Formula & Space group & Method & Remark & Enthalpy of mixing ΔH$_{mix}$ from the R-3c end members La$_2$S$_3$ and Al$_2$S$_3$ [meV/atom] \\
\hline
LaAl$_3$S$_6$ & R3, No. 146 & HSE06 & doubtful: the cell and its end members may not have kept one structure & 91.61 \\